We ran PBE0@PBE on TaO₂Br (tantalum dioxide bromide) (P4/mmm, #123) and found that its calculated band-gap energy is 3.69 eV.
We ran PW91 on intermetallic Ni₄AuCuSn₂ (R-3m, #166) and found that its V/N is 14.3 Å^3/atom.